Compound  Space group  Case  Theory  Remark  Result
Zn3MgSe4  P-43m, no. 215  Se-site N, alloy with ordered site occupancies  r²SCAN with HSE06 band edges + a polaron self-interaction correction  the host's gap may be too narrow; this method missed its lab check  transition level ε(-1/0) measured from the VBM 0.26 eV; transition level ε(-1/0) measured down from the CBM 2.38 eV
Al2Cu  I4/mcm, no. 140  In randomly substituted for Al, 37% of Al sites, equivalent to 24.8 per 100 total lattice sites, no thermal vibrations, isotropic average  PBEsol + Kubo-Greenwood  -  residual electrical resistivity 5.3 μΩ cm; ρ_res/c (c = defect concentration) 0.21 μΩ cm per % of sites
diffusion of the pair of substitutional Cu and a vacancy on Ni sites along the Σ5 (210)[001] symmetric tilt grain boundary in CsCl-type NiAl  -  -  PBEsol  not checked against measurements; a lower path may exist  barrier height for diffusive migration along [001] 1.76 eV; barrier height for diffusive migration along [1-20] 2.18 eV; excess migration barrier over bulk for the easiest direction -0.91 eV; migration barrier in the easiest direction minus the bulk's, plus the segregation energy -1.22 eV
clean a-HfO2 slab  -  Cl atom (in Cl3Hf; bonded to Hf; Cl-Hf 2.34 Å) of reacted HfCl4 (split into Cl3Hf (on Hf and O) and Cl (on Hf)), coverage = 0.84/nm2  r²SCAN ΔSCF on r²SCAN+rVV10 geometries  not checked against measurements; one small patch, and a learned potential made the glass; other products may be lower  Cl 2p3/2 binding energy minus that of Cl bonded to Hf in gaseous HfCl4 -2.10 eV; initial-state component of the Cl 2p3/2 binding energy shift with respect to Cl bound to Hf in gaseous HfCl4 -1.02 eV; electronic relaxation part of the chlorine 2p3/2 XPS shift, referenced to Cl attached to Hf in HfCl4 vapour -1.08 eV